DFT results

H-passivated Si(111) slab, one H per top Si atom, with 5.2 H per square nanometre adsorbed on it, reaction H(g) → H(surface), lateral cell area of 1.15 nm² by rev-vdW-DF2//r²SCAN+rVV10 (remark: r2SCAN+rVV10 missed its lab check on metals; a rebuilt layer, which a real surface needn't reach) → mean energy change of the reaction on going from zero to this coverage -2.32 eV
F-containing a-HfO2 after O → 2 F exchange at 2.5 O/nm² (rearranged structure), reaction O(surface) + 2 HF(g) → 2 F(surface) + H2O(g), lateral cell area of 1.20 nm² by rev-vdW-DF2//r²SCAN+rVV10 (remark: not checked against measurements; a rebuilt layer, which a real surface needn't reach; one patch of a glass that a learned potential made; the slab may be too thin) → mean energy change of the reaction on going from zero to this coverage -1.47 eV, coverage-averaged reaction energy, 1.7 nm⁻² → this coverage -1.72 eV
H-adsorbed Cu(111) (θ = 13.7 H/nm², initially adsorbate-free surface), reaction H(g) → H(surface), lateral cell area of 0.66 nm² by r²SCAN+rVV10 (remark: this method missed its lab check) → mean energy change of the reaction on going from zero to this coverage -2.66 eV
Cl-adsorbed Al(110) (θ = 6.7 Cl/nm², initially adsorbate-free surface), reaction Cl(g) → Cl(surface), lateral cell area of 0.90 nm² by r²SCAN+rVV10 (remark: this method missed its lab check) → mean energy change of the reaction on going from zero to this coverage -3.80 eV